First-principles data

According to r2SCAN ΔSCF, the N interstitial in gallium arsenide (GaAs) (charge -1, atom: As with 1 N at 1.84 Å and 3 Ga at 2.37 to 2.69 Å, 1.8 Å from the defect) (remark: such values missed their lab check; one k-point can split like atoms by about 0.3 eV) has a ΔEB(As 3d) relative to the perfect crystal of -0.78 eV, an initial-state contribution to the As 3d core-level shift relative to the perfect crystal of -0.83 eV and a screening contribution to the As 3d binding-energy shift with respect to the pristine crystal of 0.05 eV. At the PBEsol ΔSCF on HSE06 geometries level, an As atom (bonded to 1 Al at 2.45 Å, 2 Ga at 2.57 Å and 1 In at 2.67 Å; 0.7 Å into the In0.5Ga0.5As from the interface) in a stack of Al2O3 on In0.5Ga0.5As(110) (remark: atoms' shifts narrowly missed their lab check; one small model of the interface; the alloy is an ordered stand-in) shows an As 3d chemical shift from the average binding energy in the bulk-like region of the In0.5Ga0.5As of 0.19 eV, an initial-state contribution to the As 3d core-level shift relative to the mean line inside the In0.5Ga0.5As of 0.09 eV and a final-state (relaxation) component of the As 3d chemical shift referenced to the mean peak position inside the In0.5Ga0.5As of 0.10 eV.